formula; space group; case; method; remark; isotropic ¹⁷⁷Hf hyperfine coupling a [MHz]; axial ¹⁷⁷Hf hyperfine coupling b (A∥ = a + 2b) [MHz]
monoclinic HfO2; P21/c; W on Hf's site next to a vacancy of O, charge -1, spin 3/2, on the O site with 3 Hf at a mean 2.08 Å, about C1 symmetry, nucleus: Hf with 7 O at 2.05 to 2.25 Å, 3.31 Å from the atom with the most spin; DD-PBE0 on HSE06 geometries; "hardly checked against measurements for such a metal; the isotropic part lacks core polarization"; 5.33; -0.16